DFT results

crystal  symmetry  method  formation energy [eV/atom]
Ge₃Si  #12  GGA-PBEsol  0.0